{"formula": "the gas-phase reaction Zr(NCO)(OMe)3 → Zr(OMe)3 + NCO", "xc": "ωB97M(2)//PBE0-D3(BJ)", "remark": "not checked against measurements", "bond dissociation enthalpy, ΔH_298 [kJ/mol]": 508.6}
{"formula": "gas-phase reaction GaCl3(SMe2) → GaCl3 + Me2S", "xc": "PBE0-D3(BJ)", "remark": "this method missed its lab check", "bond dissociation enthalpy, ΔH_298 [kJ/mol]": 115.4, "reaction entropy at 298 K and 1 bar [J/(mol K)]": 155}
{"formula": "gas-phase reaction B(NCO)3 → B(NCO)2 + NCO", "xc": "PBE0-D3(BJ)", "remark": "not checked against measurements", "bond dissociation enthalpy, ΔH_298 [kJ/mol]": 538.5, "reaction entropy at 298 K and 1 bar [J/(mol K)]": 175}
{"formula": "gas-phase reaction Ta(nPr)Cl4 → TaCl4 + nPr", "xc": "ωB97M-V//PBE0-D3(BJ)", "bond dissociation enthalpy, ΔH_298 [kJ/mol]": 209.0, "Gibbs energy change on reaction at 298 K and 1 bar [kJ/mol]": 151, "Gibbs energy change on reaction at 500 K and 1 bar [kJ/mol]": 110, "Gibbs energy change on reaction at 700 K and 1 bar [kJ/mol]": 69}
{"formula": "gas-phase reaction Ta(CF3)Cl4 → Ta(CF3)Cl3 + Cl", "xc": "ωB97M(2)//PBE0-D3(BJ)", "bond dissociation enthalpy, ΔH_298 [kJ/mol]": 364.8}
{"formula": "gas-phase reaction MoO(OEt)4 → MoO(OEt)3 + OEt", "xc": "ωB97M-V//PBE0-D3(BJ)", "remark": "not checked against measurements; unsure, as CCSD(T) disagrees", "bond dissociation enthalpy, ΔH_298 [kJ/mol]": 256.8, "Gibbs energy change on reaction at 298 K and 1 bar [kJ/mol]": 190, "Gibbs energy change on reaction at 500 K and 1 bar [kJ/mol]": 144, "Gibbs energy change on reaction at 700 K and 1 bar [kJ/mol]": 99}
{"formula": "gas-phase reaction YCp2(NCO) → YCp2 + NCO", "xc": "ωB97M-V//PBE0-D3(BJ)", "remark": "not checked against measurements", "bond dissociation enthalpy, ΔH_298 [kJ/mol]": 536.0, "Gibbs energy change on reaction at 298 K and 1 bar [kJ/mol]": 490, "Gibbs energy change on reaction at 500 K and 1 bar [kJ/mol]": 456, "Gibbs energy change on reaction at 700 K and 1 bar [kJ/mol]": 423}
{"formula": "gas-phase reaction GeH3Cl → GeH3 + Cl", "xc": "r2SCAN-D4//PBE0-D3(BJ)", "bond dissociation enthalpy, ΔH_298 [kJ/mol]": 395.4}
{"formula": "gas-phase reaction HfCp(NMe2)3 → HfCp(NMe2)2 + NMe2", "xc": "ωB97M(2)//PBE0-D3(BJ)", "remark": "not checked against measurements", "bond dissociation enthalpy, ΔH_298 [kJ/mol]": 383.1}
{"formula": "gas-phase reaction PH2(tBu) → PH(tBu) + H", "xc": "PBE0-D3(BJ)", "bond dissociation enthalpy, ΔH_298 [kJ/mol]": 328.4, "reaction entropy at 298 K and 1 bar [J/(mol K)]": 119}
{"formula": "the gas-phase reaction Zn(CH2tBu)Cl → ZnCl + CH2tBu", "xc": "r2SCAN-D4//PBE0-D3(BJ)", "remark": "the same calculation in ωB97M-V missed its lab check", "bond dissociation enthalpy, ΔH_298 [kJ/mol]": 282.0}
{"formula": "the gas-phase reaction SeMe(SMe) → SeMe + SMe", "xc": "r2SCAN-D4//PBE0-D3(BJ)", "remark": "not checked against measurements", "bond dissociation enthalpy, ΔH_298 [kJ/mol]": 228.7}